First-principles data

Crystal & Symmetry & Case & Functional & Remark & Density of states within about 0.4 eV of the Fermi level [states/eV per atom] \\
\hline
tantalum titanium oxide (Ta$_{3}$TiO$_{8}$) & Immm & 20 GPa & AM05 & - & 0.434 \\
Ta$_{2}$Nb$_{2}$CuAgAl$_{10}$ & I4/mmm & +3% (001) biaxial strain, out-of-plane dimension fixed & PW91 & doubtful: the average over energy may be far from the value at the Fermi level itself, and can even change the other way & 0.608 \\